Calculated properties

SevenNet-0 (machine-learned potential) run on Ce2S3O (space group Pn-3m) finished: E_f = -1.92 eV per atom
r²SCAN run on Al1 Pt1 Zr1 (space group P6̄2m, no. 189) finished: E_f = -1.16 eV per atom
PET-OMat-S (machine-learned potential) run on Au6 Ca3 Ge4 Si2 (space group Fmm2, no. 42) finished: E_f = -0.47 eV per atom
r²SCAN run on Ca2YGa6 (space group P6/mmm) (remark: doubtful: it includes the strain energy of another functional's geometry) finished: E_f = -0.60 eV per atom
LDA run on O3 Sr1 (space group Aea2, no. 41) (remark: doubtful: it includes the strain energy of another functional's geometry) finished: E_f = -1.73 eV per atom
PBEsol run on Ag4 Hg2 S7 Se1 Sn2 (space group P1, no. 1) finished: E_f = -0.23 eV per atom
PBEsol run on Bi2 Cs5 Cu1 (space group R3̄m, no. 166) finished: E_f = -0.31 eV per atom
r²SCAN run on P1 Sc1 Ti1 (space group P4/nmm, no. 129) finished: E_f = -1.26 eV per atom
PBEsol run on As4 Ca3 Zn2 (space group C2/m, no. 12) finished: E_f = -0.85 eV per atom
LDA run on Cu4 Se7 Si2 Te1 Zn2 (space group P1, no. 1) (remark: doubtful: it includes the strain energy of another functional's geometry) finished: E_f = -0.23 eV per atom
SG4 run on Br1 Cl1 H4 Hg2 N2 (space group Pmm2, no. 25) (remark: doubtful: it includes the strain energy of another functional's geometry) finished: E_f = -0.34 eV per atom
PBEsol+D3 run on Hg4 Se2 Te3 Zn1 (space group Imm2, no. 44) (remark: doubtful: it includes the strain energy of another functional's geometry) finished: E_f = -0.15 eV per atom
r²SCAN run on Au1 K1 S3 (space group C2/c, no. 15) finished: E_f = -0.55 eV per atom
PET-MAD-S 1.6 (machine-learned potential) run on Ca2AgN (space group Cmcm) finished: E_f = -0.71 eV per atom
MACE-MPA-0 (machine-learned potential) run on KRb2Pb2Cl8 (space group P-1) (remark: doubtful) finished: E_f = -1.58 eV per atom
PBEsol run on Ti2Cu3Si (space group P63/mmc) finished: E_f = -0.35 eV per atom
PBEsol run on Pb3 S2 Se1 (space group C2/c, no. 15) finished: E_f = -0.55 eV per atom
r²SCAN run on scheelite-type YAsO4 (space group I41/a) finished: E_f = -2.66 eV per atom
optPBE-vdW run on Cr1 N3 Zr2 (space group Immm, no. 71) (remark: doubtful: it includes the strain energy of another functional's geometry) finished: E_f = -1.40 eV per atom
HSE06 run on CsCl-type CaPd (remark: doubtful: it includes the strain energy of another functional's geometry) finished: E_f = -0.75 eV per atom
PBEsol run on Au4 Bi3 In4 Sn1 (space group Pm, no. 6) finished: E_f = -0.14 eV per atom
optB86b-vdW run on orthorhombic In₂W₃O₁₂ (remark: doubtful: it includes the strain energy of another functional's geometry) finished: E_f = -2.04 eV per atom
SOGGA run on Ca1 Sr3 Zn2 (space group P4mm, no. 99) (remark: doubtful: it includes the strain energy of another functional's geometry) finished: E_f = -0.07 eV per atom
PBEsol run on Be1 Cd4 S1 Se4 (space group R3m, no. 160) finished: E_f = -0.56 eV per atom
SCAN+rVV10 run on Al1 In1 O8 Os2 (space group P1̄, no. 2) (remark: doubtful: it includes the strain energy of another functional's geometry) finished: E_f = -1.69 eV per atom
PBEsol run on Hg2MgCd5Te8 (space group Pm) finished: E_f = -0.37 eV per atom
WC run on Au2 Ca2 Ga2 Mg3 Zn1 (space group C2, no. 5) (remark: doubtful: it includes the strain energy of another functional's geometry) finished: E_f = -0.48 eV per atom
HSE06 run on Ge2 Ir1 Pt1 (space group P2₁/m, no. 11) (remark: doubtful: it includes the strain energy of another functional's geometry) finished: E_f = -0.59 eV per atom
HSE06+D3(BJ) run on Zr3TiTe8 (space group R-3m) (remark: doubtful: it includes the strain energy of another functional's geometry) finished: E_f = -0.93 eV per atom
PET-MAD-S 1.6 (machine-learned potential) run on C1 F1 La1 N2 (space group Cmcm, no. 63) finished: E_f = -1.93 eV per atom
rSCAN run on Pd3 S2 Te1 (space group R32, no. 155) (remark: doubtful: it includes the strain energy of another functional's geometry) finished: E_f = -0.24 eV per atom
HSE06 run on CsKMgSnS4 (space group I222) finished: E_f = -1.11 eV per atom